Calculated properties

Task: estimate the DFT (LDA) result for Ge replacing Mo in 3R-MoS2 (1 of 16 replaced).
Answer: maximum local spin moment 0.000 μ_B

Q: What does DFT (PBEsol) give for MgAg2SiSSe3 (space group Cm)?
A: The formation energy is -0.51 eV atom⁻¹.